{"formula": "NiBF5", "sg": "C2/c", "xc": "r2SCAN meta-GGA", "ΔE_f [eV/atom]": -2.68}
{"formula": "Lu4HfN4", "sg": "I4/m", "xc": "r2SCAN meta-GGA", "ΔE_f [eV/atom]": -1.76}
{"formula": "Ni7Pr2", "sg": "R-3m", "xc": "r2SCAN meta-GGA", "ΔE_f [eV/atom]": -0.24}
{"formula": "Ga2Ag2SeS3", "sg": "C2", "xc": "HSE06 hybrid DFT", "ΔE_f [eV/atom]": -0.62}
{"formula": "shandite-type Tl2Rh3S2", "xc": "r2SCAN+rVV10", "ΔE_f [eV/atom]": -0.41}
{"formula": "Hg8Pu", "sg": "I4/mmm", "xc": "r2SCAN meta-GGA", "ΔE_f [eV/atom]": -0.15}
{"formula": "NiMn2Ti3(PO4)6", "sg": "R3", "xc": "r2SCAN+U", "ΔE_f [eV/atom]": -2.64}
{"formula": "Gd2CaTe4", "sg": "C2/m", "xc": "r2SCAN+rVV10", "ΔE_f [eV/atom]": -1.72}